Simulation summary

With HSE06, we obtain for the O vacancy (VO) in Se2O5 [P21/c] (site 4e at 0.21 0.61 0.88) (remark: From another starting structure this defect rearranged the whole cell, so a lower form exists, its energies are upper limits, and its levels may be wrong) an E(+2/0) - E_VBM of 0.94 eV and an E_CBM - E(+2/0) of 3.73 eV.
Calculations on Sb on Ga's site in GaAlSb2 [P-4m2] with r2SCAN+rVV10 with HSE06 band edges yield an E(+2/+1) - E_VBM of 0.24 eV and an E_CBM - E(+2/+1) of 0.86 eV.
With DD-RSH-CAM, we obtain for a Cl dopant on a S site (ClS) in P-MoCu2S4 an E(0/-1) - E_VBM of 2.13 eV and an E_CBM - E(0/-1) of 0.14 eV.
Calculations on a Tl-on-Se antisite defect (TlSe) in DyTlSe2 [R-3m] with HSE06 (remark: further charges may be stable; 4f levels left out) yield an E(0/-1) - E_VBM of 0.99 eV, an E_CBM - E(0/-1) of 0.71 eV, an E(-1/-2) - E_VBM of 1.08 eV, an E_CBM - E(-1/-2) of 0.62 eV, an E(-2/-3) - E_VBM of 1.28 eV and an E_CBM - E(-2/-3) of 0.42 eV.
Calculations on interstitial Zn (Zn(i)) in BeZn3O4 [Pmn21] with r2SCAN with HSE06 band edges (remark: further charges may be stable) yield an E(+1/0) - E_VBM of 3.43 eV.
Calculations on an Y-on-Cu antisite defect (YCu) in CuYTe2 [P3m1] with HSE06 (remark: further charges may be stable) yield an E(+2/+1) - E_VBM of 0.60 eV and an E_CBM - E(+2/+1) of 0.53 eV.
Calculations on the Se vacancy (VSe) in PbSe [Cmcm] with DD-RSH-CAM (remark: further charges may be stable) yield an E(+2/0) - E_VBM of 0.85 eV and an E_CBM - E(+2/0) of 0.36 eV.
With r2SCAN with HSE06 band edges, we obtain for a C dopant on an O site (CO) in yavapaiite-type BaGeP2O8 (site 8j at 0.02 0.25 0.32) (remark: further charges may be stable) an E(+4/+2) - E_VBM of 1.15 eV and an E_CBM - E(+4/+2) of 5.39 eV.
With r2SCAN+rVV10 with HSE06 band edges, we obtain for H at an interstitial site (H(i)) in MoMgTeO6 [P21212] an E(0/-1) - E_VBM of 3.90 eV and an E_CBM - E(0/-1) of 0.29 eV.
Calculations on a La dopant on a Ba site (LaBa) in PtSm2BaO5 [P4/mbm] with r2SCAN with HSE06 band edges (remark: further charges may be stable; 4f levels left out) yield an E(+1/-1) - E_VBM of 2.95 eV and an E_CBM - E(+1/-1) of 0.95 eV.
Calculations on an O dopant on a P site (OP) in PtSi3P2 [P1] (site 1a at 0.94 0.56 0.6) with HSE06 yield an E(+1/0) - E_VBM of 0.60 eV, an E_CBM - E(+1/0) of 0.42 eV, an E(0/-1) - E_VBM of 0.85 eV and an E_CBM - E(0/-1) of 0.17 eV.
With DD-RSH-CAM, we obtain for a Cl dopant on a S site (ClS) in Cu4Bi4S9 [Pnma] (site 4c at 0.03 0.25 0.88) (remark: further charges may be stable) an E(+1/-1) - E_VBM of 1.70 eV and an E_CBM - E(+1/-1) of 0.03 eV.
Calculations on an In substitutional neighboring a Ga substitutional (InGe–GaGe) in Ge-I with HSE06 yield an E(0/-1) - E_VBM of 0.14 eV, an E_CBM - E(0/-1) of 0.61 eV, an E(-1/-2) - E_VBM of 0.38 eV and an E_CBM - E(-1/-2) of 0.36 eV.
Calculations on interstitial Te (Te(i)) in Sb2Te2S [R-3m] with HSE06 yield an E(+2/0) - E_VBM of 0.02 eV and an E_CBM - E(+2/0) of 0.44 eV.
With HSE06, we obtain for H at an interstitial site (H(i)) in wurtzite BP [P63mc] (remark: further charges may be stable) an E(+1/-1) - E_VBM of 0.68 eV and an E_CBM - E(+1/-1) of 1.03 eV.
Calculations on interstitial H in RbSb2Po4 [P-1] with DD-RSH-CAM (remark: further charges may be stable) yield an E(+1/-1) - E_VBM of 0.38 eV and an E_CBM - E(+1/-1) of 0.05 eV.